Calculated properties

With r2SCAN+rVV10, we obtain for polar o-ZrO2 with 6.25% of the cations replaced by B and 1.56% of the O sites left vacant as compensation (fully relaxed Zr30B2O63 supercell, one special quasi-random structure) a mean B charge state from Bader partitioning, positive for electron loss of 2.42 e, a mean Zr charge state from Bader partitioning, positive for electron loss of 2.69 e and a mean O charge state from Bader partitioning, positive for electron loss of -1.36 e. Calculations on amorphous TiB2 (a-TiB2) (spin-degenerate calculation) with r2SCAN (remark: a learned potential made the glass) yield a Bader charge of boron, averaged over all B atoms of -0.72 e and a Bader charge of titanium, averaged over all Ti atoms of 1.43 e.